Calculations on interstitial As in Ga4AsP3 in P-43m with r2SCAN with HSE06 band edges yield a number of unpaired electrons in the +1 charge state of 0.00, a number of unpaired electrons in the 0 charge state of 1 and a number of unpaired electrons in the -1 charge state of 0.00.
With r2SCAN with HSE06 band edges, we obtain for O vacancy in Rb2MoO2F4 in Ama2 (remark: further charges may be stable) a number of unpaired electrons in the 0 charge state of 2.
With r2SCAN with HSE06 band edges, we obtain for interstitial N (Nᵢ) in Ga₃AlN₄ in P-43m (remark: further charges may be stable) a number of unpaired electrons in the +3 charge state of 0.00.
Calculations on a C-on-O substitution (CO) in barium orthotitanate (Ba₂TiO₄) in P2₁/c (site 4e at 0.14 0.68 0.64) with r2SCAN with HSE06 band edges (remark: further charges may be stable) yield a number of unpaired electrons in the +2 charge state of 0.00.
With r2SCAN with HSE06 band edges, we obtain for a Sb-on-Sn substitution (SbSn) in TiSn₃O₈ in Immm (site 2b at 0 0.5 0.5) a number of unpaired electrons in the -1 charge state of 0.00.
With r2SCAN with HSE06 band edges, we obtain for a vacant Sn site (VSn) in Sr₄Hf₃SnO₁₂ in P-1 a number of unpaired electrons in the +4 charge state of 2.
Calculations on interstitial O (Oᵢ) in Bi₇Ta₃O₁₈ in P1 with r2SCAN with HSE06 band edges (remark: further charges may be stable) yield a number of unpaired electrons in the 0 charge state of 0.00, a number of unpaired electrons in the -1 charge state of 1 and a number of unpaired electrons in the -2 charge state of 0.00.
Calculations on Pt at a substitutional site (PtSi) in silicon (Si) with r2SCAN with HSE06 band edges yield a number of unpaired electrons in the +2 charge state of 0.00.
Calculations on La vacancy in monoclinic LaTaO4 in P21/c with r2SCAN with HSE06 band edges yield a number of unpaired electrons in the +1 charge state of 0.00.
Calculations on antisite Pd on the Zn sublattice (PdZn) in Sr₂ZnPdO₅ in Cmc2₁ with r2SCAN with HSE06 band edges yield a number of unpaired electrons in the +2 charge state of 0.00.
Calculations on a vacant Ge site (VGe) in rutile germanium oxide with r2SCAN with HSE06 band edges yield a number of unpaired electrons in the +1 charge state of 1, a number of unpaired electrons in the 0 charge state of 0.00, a number of unpaired electrons in the -2 charge state of 2, a number of unpaired electrons in the -3 charge state of 1 and a number of unpaired electrons in the -4 charge state of 0.00.
With r2SCAN with HSE06 band edges, we obtain for a vacant Mg site (VMg) in Mg₃WO₆ in R-3 a number of unpaired electrons in the +3 charge state of 1, a number of unpaired electrons in the +2 charge state of 0.00, a number of unpaired electrons in the +1 charge state of 1, a number of unpaired electrons in the 0 charge state of 0.00, a number of unpaired electrons in the -1 charge state of 1 and a number of unpaired electrons in the -2 charge state of 0.00.
Calculations on H vacancy in Ca(OH)Cl in P63mc with r2SCAN with HSE06 band edges yield a number of unpaired electrons in the +1 charge state of 0.00.
With r2SCAN with HSE06 band edges, we obtain for Nb on Ti's site in La2TiO5 in Pnma a number of unpaired electrons in the -1 charge state of 2.
With r2SCAN with HSE06 band edges, we obtain for interstitial N (Nᵢ) in InGaN₂ in Pmc2₁ a number of unpaired electrons in the +3 charge state of 0.00.
With r2SCAN with HSE06 band edges, we obtain for a Mn-on-Mg substitution (MnMg) in Mg₂Ti₃O₈ in P6₃mc (site 2b at 1/3 2/3 0.39) a number of unpaired electrons in the +5 charge state of 2.